DFT results

orthorhombic LaSi3N5(010) (space group P2_12_12_1), N-terminated, with Si beneath, from the bulk band edges | HSE | E_vac − E_CBM 1.16 eV
orthorhombic YWO4(010) (space group Cmmm), O-terminated, with YWO2 beneath, from the bulk band edges | r2SCAN+U | E_vac − E_CBM 4.24 eV
rhombohedral Ba4IrO6(11-20) (space group R-3c), terminated by 2 Ba, with 2 O beneath, from the bulk band edges | r²SCAN | E_vac − E_CBM 1.65 eV
monoclinic CaBiO2F(001) (space group P2_1/m), Bi-terminated, with O beneath, from the bulk band edges | HSE | E_vac − E_CBM 1.50 eV
monoclinic RbSbO2(110) (space group C2/c), Rb-terminated, with O beneath, from the bulk band edges | r²SCAN | E_vac − E_CBM 0.77 eV
trigonal Bi4SnS7(0001) (space group P-3m1), S-terminated, with Bi, S and Bi beneath, from the bulk band edges | HSE | E_vac − E_CBM 5.25 eV
BaSrSi (space group Pnma), (001) surface, ending in Ba over Si, from the bulk band edges | HSE | E_vac − E_CBM 1.70 eV
BiIrSe (space group P213), (100) surface, ending in BiSe over Ir, from the bulk band edges | r²SCAN | E_vac − E_CBM 4.24 eV
EuBi2O4Br (space group P4/mmm), (102) surface, ending in O over O and Bi, from the bulk band edges | r²SCAN | E_vac − E_CBM 5.03 eV
orthorhombic sodium triniobate (NaNb3O8) (space group Ibam), (110) surface plane, terminated by 2 O, with O and Na2Nb2 beneath, from the bulk band edges | r²SCAN | E_vac − E_CBM 3.85 eV
KAl2Br7 (space group P21/c), (010) surface, ending in 2 Br over KBr2, from the bulk band edges | HSE | E_vac − E_CBM 2.44 eV
rutile tin(IV) oxide(100) (space group P4_2/mnm), O-terminated, with Sn beneath, from the bulk band edges | r²SCAN | E_vac − E_CBM 6.62 eV [measured: SnO2 (P42/mnm): electron affinity 4.5 eV]
Bi2MgO4 (space group C2/m), (20-1) surface, ending in Bi over O, from the bulk band edges | r²SCAN | E_vac − E_CBM 2.79 eV
Ba6Te2Se3S (space group C2/m), (100) surface, ending in Ba2TeSe over Ba2SeS, from the bulk band edges | HSE | E_vac − E_CBM 2.50 eV
Na(CH4ON2)Cl·H2O (space group C2), (20-1) surface, ending in H over O, H and H, from the bulk band edges | r2SCAN+rVV10 | E_vac − E_CBM 1.74 eV
orthorhombic ZnCoPdO4(101) (space group Imma), Co-terminated, with Zn beneath, from the bulk band edges | r²SCAN | E_vac − E_CBM 2.98 eV